First-principles data

| Compound | Space group | Method | Remark | ΔEf [eV atom⁻¹] |
|---|---|---|---|---|
| Sn2Ge8S2Te7Se | #6 | PBEsol | - | -0.18 |
| Cs2NaLi2Br5 | C2/m | PET-OMat-S+D3(BJ) (machine-learned potential) | - | -1.91 |
| Li4IrO4 | I4/m | HSE06 | not the ground state | -1.58 |
| Cs2Ga2As2O | C2/m | OFR2 | - | -0.92 |